Calculated properties

## indium(III) arsenide in No. 216, antiphase boundary with (110) as its boundary plane, after sliding sideways from the ideal structure, with 10×10²⁰ free electrons per cm³
r2SCAN results
excess volume per unit fault area, ΔV/A: 0.058 angstrom